- ordered In0.4Ga0.2Al0.4As (Cm): MACE-MPA-0+D3(BJ) (machine-learned potential) lowest zone-centre optic mode frequency (negative when imaginary) 51.53 cm^-1
- orthorhombic TiNiSi (Pnma), (010)-oriented surface, 3.6 Å thick film: DFT-PBEsol nearest-neighbor distance averaged over all atoms 2.328 Å, extent of the slab's atomic coordinates along the surface normal 2.186 Å, shortest interatomic distance 2.320 Å
- WTiSi2 (P-6m2), (010)-oriented surface, 7.4 Å thick film: DFT-r2SCAN (remark: doubtful: it includes the strain energy of another functional's geometry) surface formation energy 2.1 J/m²
- Mn2CuAuIn8 (P422): MS2 (remark: not the ground state) net spin moment 0.6 μ_B/atom
- TaPbPCl (P3m1): PBE+D3(BJ) (remark: doubtful) average band velocity magnitude at EF 5.051 10⁵ m/s
- ordered In0.25Ga0.25Al0.5N (Cm), neutral interstitial Ga, 32 atoms/cell: DFT-r2SCAN max. displacement of host atoms 0.689 Å
- CoAg (P-6m2), (11-20)-oriented surface, 9.2 Å thick film: DFT (LDA) surface formation energy 1.3 J/m²
- TiWTa4Al18 (Cmmm): PET-OMat-S (machine-learned potential) mean atomic volume 16 Å³ per atom
- fcc Ru: DFT-PBEsol D(E) averaged from about 0.2 eV below to about 0.2 eV above EF 1.045 states/eV per atom, average band velocity magnitude at EF 6.956 10⁵ m/s
- ordered Sc0.5Al0.5N (P3m1), (11-20)-oriented surface, 6.7 Å thick film: DFT (LDA) E_vac − E_CBM 2.2 eV
- rock-salt ThN (Fm-3m): r²SCAN+rVV10 D(E) averaged from about 0.2 eV below to about 0.2 eV above EF 0.467 states/eV per atom, average band velocity magnitude at EF 7.414 10⁵ m/s
- Ta2O5 (Cmmm), (010) surface, 13.0 Å film: DFT-PBEsol surface formation energy 0.7 J/m²